Computed values

## CH2CC adsorbed on Ir(211)
rev-vdW-DF2 results
shortest C–Ir bond length between adsorbate and surface: 2.04 angstrom
maximum C–C bond distance in the adsorbate: 1.45 angstrom
intra-adsorbate C–H bond length: 1.09 angstrom

## Ir(acac)3 adsorbed on Al/Ir-terminated IrAl(110), acac: acetylacetonate
rev-vdW-DF2 results
shortest C–Ir bond length between adsorbate and surface: 2.16 angstrom
shortest O–Al bond length between adsorbate and surface: 1.86 angstrom
maximum C–C bond distance in the adsorbate: 1.53 angstrom
max. Ir-O bond length (adsorbate): 2.07 angstrom
max. C-O bond length (adsorbate): 1.47 angstrom